Simulation summary

ωB97M-V//ωB97X-D3(BJ) gives the gas-phase dissociation Zn(allyl)Cl⁺ → Zn(allyl)⁺ + Cl (remark: not checked against measurements) an energy change on dissociation at 0 K of 3.02 eV.
ωB97M-V//ωB97X-D3(BJ) predicts that removal of one neutral iodine atom from RhI(CO)2⁺ in vacuum to leave Rh(CO)2⁺ (remark: not checked against measurements; a ground state's spin is unsure) has an energy change on dissociation at 0 K of 1.45 eV.
ωB97M-V//ωB97X-D3(BJ) predicts that loss of Cl⁺ from gas-phase IrFCl⁺ leaving neutral IrF (remark: not checked against measurements; includes a large, rough spin-orbit shift) has an energy change on dissociation at 0 K of 6.76 eV.
ωB97M-V//ωB97X-D3(BJ) predicts that gas-phase fragmentation of the GeBrI2⁻ anion to GeI2⁻ and atomic bromine (remark: not checked against measurements) has an energy change on dissociation at 0 K of 3.50 eV.
ωB97M-V//ωB97X-D3(BJ) gives the dissociation of MoCl2(CO)3⁻ into MoCl(CO)3 and Cl⁻ in the gas phase (remark: not checked against measurements) an energy change on dissociation at 0 K of 2.64 eV.
ωB97M-V//ωB97X-D3(BJ) predicts that the gas-phase dissociation TiF4(PMe3)⁻ → TiF3(PMe3) + F⁻ (remark: not checked against measurements) has an energy change on dissociation at 0 K of 3.17 eV.
ωB97M-V//ωB97X-D3(BJ) gives the gas-phase dissociation B(SiH3)3⁺ (rearranged) → B(SiH3)2 + SiH3⁺ (remark: not checked against measurements) an energy change on dissociation at 0 K of 2.85 eV.
ωB97M-V//ωB97X-D3(BJ) gives the gas-phase dissociation Te(tBu)F⁻ → Te(tBu)⁻ + F (remark: not checked against measurements) an energy change on dissociation at 0 K of 2.85 eV.